Computed values

## potassium mercury bromide KHgBr3 [No. 221]
r²SCAN results
cell volume per atom: 34.4 Å³/atom